Computed values

Crystal & Symmetry & System & Theory & Remark & Result \\
\hline
VTi4C5 & R-3m & - & PBE & - & average DOS within approximately ±0.2 eV of the Fermi level 0.251 states/eV per atom \\
Al5CuCo & Cm & +2.4% uniaxial strain along [010] & LAK & - & average DOS within approximately ±0.2 eV of the Fermi level 0.326 states/eV per atom \\
NbTi4C2N3 & R3m & - & TPSS & - & average DOS within approximately ±0.2 eV of the Fermi level 0.387 states/eV per atom \\
gamma-FeTiH2 & Cmmm & - & PBE & doubtful & average DOS within approximately ±0.2 eV of the Fermi level 0.693 states/eV per atom \\
NiCoSi2 & Pmc21 & +1.5% biaxial strain in the (010) plane & PBE & - & average DOS within approximately ±0.2 eV of the Fermi level 0.356 states/eV per atom; strain energy per atom 5.023 meV atom⁻¹; average in-plane stress (σxx + σyy)/2 (tensile > 0) 4.444 GPa \\
Bi2Mn2Cs & I4/mmm & - & PBE & not the ground state & average DOS within approximately ±0.2 eV of the Fermi level 0.774 states/eV per atom; near-EF spin polarization -11.87 %; largest atomic spin magnetic moment 4.048 μ_B \\
RhNi2Cu2Al5 & Cm & +4.5% shear strain between [001] and [010] & PBEsol & - & average DOS within approximately ±0.2 eV of the Fermi level 0.360 states/eV per atom; strain energy per atom 5.694 meV atom⁻¹; shear stress τ 2.978 GPa \\
CoFeMn & P3m1 & - & LDA & - & average DOS within approximately ±0.2 eV of the Fermi level 1.431 states/eV per atom; average electron speed at the Fermi level 2.852 10⁵ m/s; largest atomic spin magnetic moment 0.000 μ_B \\
GaAuSSe & Cm & - & PBE+D3(BJ) & doubtful & average DOS within approximately ±0.2 eV of the Fermi level 0.222 states/eV per atom \\
fluorite-type cobalt disilicide & Fm-3m & - & r2SCAN & - & average DOS within approximately ±0.2 eV of the Fermi level 0.331 states/eV per atom; average electron speed at the Fermi level 7.709 10⁵ m/s \\
Pb4HfGe5 & I-4 & - & LDA & - & average DOS within approximately ±0.2 eV of the Fermi level 0.170 states/eV per atom \\
CSi3 & R3m & - & PBE & - & average DOS within approximately ±0.2 eV of the Fermi level 0.190 states/eV per atom; average electron speed at the Fermi level 6.524 10⁵ m/s \\
TiGe2 (titanium digermanide) & Immm & - & PBEsol & - & average DOS within approximately ±0.2 eV of the Fermi level 0.548 states/eV per atom; average electron speed at the Fermi level 5.627 10⁵ m/s; energy difference ΔE with respect to the Fddd phase 153.8 meV atom⁻¹ \\
TaSiC2 & P63mc & - & PBE & - & average DOS within approximately ±0.2 eV of the Fermi level 0.368 states/eV per atom \\
IrLaKO4 & I4mm & - & BLYP & - & average DOS within approximately ±0.2 eV of the Fermi level 0.551 states/eV per atom \\
simple cubic bismuth & Pm-3m & - & PBE & - & average DOS within approximately ±0.2 eV of the Fermi level 0.566 states/eV per atom; average electron speed at the Fermi level 16.38 10⁵ m/s \\
Ni3PdSiGe3 & Pm & +1.12% shear strain between [001] and [010] & PBE & - & average DOS within approximately ±0.2 eV of the Fermi level 0.308 states/eV per atom \\
ZrN (zirconium nitride) & P63/mmc & - & PBE & - & average DOS within approximately ±0.2 eV of the Fermi level 0.311 states/eV per atom \\
CuGaS2 (copper gallium sulfide) & P4/mmm & - & LDA (VWN) & - & average DOS within approximately ±0.2 eV of the Fermi level 0.375 states/eV per atom; average electron speed at the Fermi level 7.133 10⁵ m/s \\
NbTiSr2O6 & P4/mmm & +2.4% biaxial strain in the (100) plane & PBEsol & - & average DOS within approximately ±0.2 eV of the Fermi level 0.217 states/eV per atom; strain energy per atom 14.32 meV atom⁻¹; average in-plane stress (σxx + σyy)/2 (tensile > 0) 7.572 GPa \\
Ti (titanium) & Fm-3m & - & LDA & - & average DOS within approximately ±0.2 eV of the Fermi level 1.749 states/eV per atom; average electron speed at the Fermi level 3.416 10⁵ m/s \\
Sn2TiSe6 & R-3 & -1.5% biaxial strain in the (0001) plane & LDA & - & average DOS within approximately ±0.2 eV of the Fermi level 0.470 states/eV per atom; strain energy per atom 3.223 meV atom⁻¹; average in-plane stress (σxx + σyy)/2 (tensile > 0) -1.491 GPa \\
Mo2Ti2CN & I-4m2 & at 6 GPa & PBEsol & - & average DOS within approximately ±0.2 eV of the Fermi level 0.793 states/eV per atom \\
AgOsS3 & R3c & +2% biaxial strain in the (0001) plane & r2SCAN & - & average DOS within approximately ±0.2 eV of the Fermi level 0.656 states/eV per atom \\